Computed values

formula	space group	system	method	remark	result
BaMg2As2O8	R-3	neutral Ba vacancy, 52-atom cell	r²SCAN+D3(BJ)-ATM	-	cell spin magnetic moment 2 μ_B; largest local magnetic moment (spin contribution) 0.204 μ_B
magnesium boronitride	P4/mmm, tetragonal	Au incorporated on the Mg sublattice (5-fold site), 1 of 24 replaced	HSE06 hybrid DFT	doubtful	cell spin magnetic moment 0.979 μ_B